Calculated properties

Within PBEsol, a neutral Cu vacancy in Cu2In (Fd-3m) (24-atom cell, In-rich) (remark: doubtful) is found to have a ΔEf of 1.1 eV.
Within PBEsol, the neutral V(N) defect in cubic CN3Nb3Ti (Pm-3m) (32-atom supercell, elemental reference states) is found to have a ΔEf of 2.1 eV.